First-principles data

r2SCAN meta-GGA predicts that Cl diffusion along the coincidence interface of Ir(111) with bcc Ta(110) (matched at 6:5 surface cells, rotated by 19.5°, Ta strained by 0.8% and -1.3%) (remark: this method missed its lab check; an idealized interface) has an energy of Cl in the substitutional position above its ground-state configuration there of 0.38 eV.
DFT (PBEsol) predicts that Cl diffusion along the Σ7 (321)[-111] symmetric tilt grain boundary in bcc Mo (remark: the same calculation in r2SCAN missed its lab check) has an energy of Cl in the substitutional position above its ground-state configuration there of 0.29 eV, an E(Cl_Mo + V_Mo pair) − E(most stable Cl state there) of 0.96 eV and a relative energy of the Cl interstitial or interstitialcy, referenced to the most stable Cl state there of 0.00 eV.